DFT results

compound & space group & system & functional & remark & result \\
\hline
Hg2CuTi-type Mn2CoGa(110) & - & 8.0 Å film & PET-OMat-S (machine-learned potential) & - & surface formation energy 1.84 J/m2 \\
Ta6W5Ru & Immm & neutral H interstitial, 24-atom cell, from the pure elements & r²SCAN+SOC & doubtful: it includes the strain energy of another functional's geometry & formation energy E_f 0.09 eV \\
orthorhombic ErSeO3Cl(010) & Pnma, No. 62 & 3.5 Å film & GGA-PBEsol & - & ionization energy 6.63 eV \\
Zr4Cu6AlGa & Fmm2 & - & PET-OMat-S (machine-learned potential) & - & max. Γ phonon freq. (computed cell) 335.2 1/cm; Zr2Cu3Ga–Zr2Cu3Al mixing energy (Fmmm endmembers as reference) 0.199 meV atom⁻¹ \\
cubic ZrBi & P213, No. 198 & - & r²SCAN & - & a-axis length 5.812 angstrom \\
tetragonal MgCdZn2O4(100) & I-4m2, No. 119 & 4.4 Å film & HSE & - & computed lowest direct bandgap 2.931 eV \\
tetragonal KNa2AsS4 & I-42m, No. 121 & neutral As-site vacancy (V_As), 32-atom cell, from the pure elements & AM05 & doubtful: it includes the strain energy of another functional's geometry & formation energy E_f 4.42 eV \\
tetragonal La8Ge5Sn & I-4, No. 82 & neutral Ge self-interstitial (Ge_i), 28-atom cell, from the pure elements & GGA-PBEsol & - & formation energy E_f 0.50 eV \\
monoclinic In5P4As & C2/m, No. 12 & - & GGA-PBEsol & - & N(E) within ~0.4 eV of EF 0.485 states/eV per atom \\
tin disulfide & I41/amd, #141 & Re incorporated on the Sn sublattice, 1 out of 8 & r²SCAN & - & a-axis length 7.358 angstrom; lattice parameter c 10.39 angstrom; average distance from the impurity site to the 6 nearest atoms 2.429 angstrom; change in average atomic volume -1.068 % \\
monoclinic InGaS2Se(010) & Cm, No. 8 & 3.8 Å film & HSE & - & electron affinity χ 3.48 eV \\
trigonal HgZn2Se2Te(11-20) & P3m1, No. 156 & 4.2 Å film & HISS & - & computed lowest direct bandgap 3.004 eV \\
B11 TiAg & P4/nmm, No. 129 & In-for-Ti substitution (In_Ti), 1 in 16 & SOGGA & doubtful: it includes the strain energy of another functional's geometry & energy of substitution 0.15 eV \\
AgSeO3 & - & neutral Se-on-Ag antisite (Se_Ag) in a sheet, 20-atom cell & GGA-PBEsol & - & out-of-plane distance between the outermost atoms 5.816 angstrom; average outward displacement of the defect's nearest neighbors -0.332 angstrom; largest displacement magnitude among host-lattice atoms 1.428 angstrom \\
monoclinic Cd3SSe2(010) & Cc, No. 9 & 19.1 Å film & r²SCAN & - & ionization energy 6.01 eV \\
PdF4 & Fdd2 & O substituting for F (1-fold site), 12.5% O & LDA & - & computed energy separation between the highest filled and lowest empty states 0.000 eV \\
monoclinic Mg4Hg6Te3S5Se2 & C2, No. 5 & - & r²SCAN & - & formation enthalpy -0.66 eV/atom \\
orthorhombic Rb2TiF5(010) & Immm, No. 71 & 15.8 Å film & GGA-PBEsol & - & N(E) within ~0.2 eV of EF 0.405 states/eV per atom; spin polarization around the Fermi energy 94.64 %; maximum spin magnetic moment on a single atom 0.792 μB \\
Zr2GaN & R3m & neutral Zr vacancy (site 1 of 2), 28-atom cell & HSE & - & N(E) within ~0.4 eV of EF 0.308 states/eV per atom \\
trigonal CsCdTlCl6 & P312, No. 149 & - & HSE & - & electron effective mass 1.01 m0 \\
orthorhombic Na2AgAsS4 & Pmn21, No. 31 & - & GGA-PBEsol & - & harmonic average of the effective mass of holes over crystal directions 1.100 m0; optical transition energy (median) 5.071 eV; Ag3AsS4–Na3AsS4 mixing energy (Pmn21 endmembers as reference) 4.082 meV atom⁻¹ \\
tetragonal Rh4ZnGe2 & P4/mmm, No. 123 & Li-for-Zn substitution (Li_Zn), 1 in 4 & r²SCAN & - & N(E) within ~0.4 eV of EF 0.365 states/eV per atom \\
triclinic ScCu2Zn10 & P-1, No. 2 & neutral Zn-site vacancy (V_Zn) (12-fold site), 26-atom cell & GGA-PBEsol & - & N(E) within ~0.4 eV of EF 0.387 states/eV per atom \\
NbPd2 & - & (110) film, about 9 Å thick, with Ta for the outermost Nb & vdW-DF3-opt1 & - & N(E) within ~0.2 eV of EF 0.776 states/eV per atom \\
Ni3S4 & Fd-3m & Fe substituting for Ni (4-fold site), 8.33% Fe & SCAN & - & N(E) within ~0.4 eV of EF 0.523 states/eV per atom \\
L12 MnPt3(311) & - & 7.0 Å film & HSE & - & N(E) within ~0.2 eV of EF 0.554 states/eV per atom; spin polarization around the Fermi energy -7.68 %; maximum spin magnetic moment on a single atom 4.462 μB \\
orthorhombic LaAuGaAl2(100) & Imm2, No. 44 & 6.5 Å film & WC & doubtful: it includes the strain energy of another functional's geometry & surface formation energy 1.36 J/m2 \\
trigonal Cd7HgSe7Te & P3m1, No. 156 & Au-for-Cd substitution (Au_Cd) (site 1 of 7), 1 in 21 & SOGGA11 & doubtful: it includes the strain energy of another functional's geometry & energy of substitution 2.43 eV \\
tetragonal LaBiTe & P4/nmm, No. 129 & P-for-Te substitution (P_Te), 1 in 8 & BLYP & doubtful: it includes the strain energy of another functional's geometry & energy of substitution 1.53 eV \\
trigonal MgZn7S8 & P3m1, No. 156 & neutral Mg-on-Zn antisite (Mg_Zn) (site 1 of 3), 32-atom cell & r²SCAN & - & computed widest DOS gap near the Fermi level EF 2.969 eV; computed energy separation between the highest filled and lowest empty states 2.969 eV \\
tetragonal Y2ZrP3 & I4/mmm, No. 139 & neutral P self-interstitial (P_i), 30-atom cell, from the pure elements & PET-MAD-S 1.6 (machine-learned potential) & - & formation energy E_f 1.48 eV \\
orthorhombic Ag3Sn(100) & Imm2, No. 44 & 7.8 Å film & r²SCAN & - & average nearest-neighbor distance ⟨dNN⟩ 2.812 angstrom; slab thickness between the outermost nuclei 6.279 angstrom; shortest nearest-neighbor distance 2.733 angstrom \\